Computed values

| Formula | Symmetry | Case | Method | Remark | E_vac − EF [eV] |
|---|---|---|---|---|---|
| TiCoAl | Cmcm | (001) surface, 4.0 Å film | DFT (PBEsol) | - | 4.18 |
| monoclinic Si2CGe (010) | C2/m | 5.3 Å film | MVS | - | 4.74 |
| monoclinic Ti8C3N2 (110) | C2/m | 5.1 Å film | DFT (PBEsol) | - | 3.50 |
| tetragonal Zr-Nb compound Zr2Nb (001) | P4/nmm | 11.3 Å film | HSE06 hybrid DFT | - | 3.16 |
| tetragonal Pd-Cu-Al compound Pd4CuAl3 (110) | P4/mmm | 4.3 Å film | r2SCAN meta-GGA | - | 4.71 |
| PdCu8 | I4/mmm | (100) surface, 15.3 Å film | HISS | - | 4.24 |
| CaHgSn | P63mc | (10-10) surface, 8.3 Å film | DFT (PBEsol) | - | 4.16 |
| hexagonal zirconium titanium nitride Zr2TiN (11-20) | P63/mmc | 4.8 Å film | r2SCAN meta-GGA | - | 3.19 |
| tetragonal strontium ruthenium rhodium silicide SrRuRhSi2 (100) | I-4m2 | 4.2 Å film | r2SCAN meta-GGA | - | 3.77 |
| iridium cobalt germanide Ir2CoGe4 | - | (110)-oriented film, about 10 Å thick (on the ordered crystal's own axes) | SG4 | - | 4.59 |
| monoclinic Hf-Co-Sn compound Hf2CoSn (100) | P21/m | 10.9 Å film | optB88-vdW | - | 4.13 |
| tetragonal Y-Ag-Zn compound Y3AgZn2 (101) | P4/mmm | 6.7 Å film | r2SCAN meta-GGA | - | 3.39 |
| tetragonal Ru-Rh compound RuRh2 (001) | I4/mmm | 5.7 Å film | DFT (PBEsol) | - | 4.87 |
| hexagonal Sr-Au-Ga compound Sr2Au3Ga6 (10-10) | P-62m | 13.6 Å film | DFT (PBEsol) | - | 3.47 |
| indium selenide InSe2 | - | neutral In vacancy (VIn) in a sheet, 24-atom cell | r2SCAN meta-GGA | doubtful | 5.58 |
| LaNb2Al4 | I4/mmm | (100) surface, 10.5 Å film | r2SCAN meta-GGA | - | 4.26 |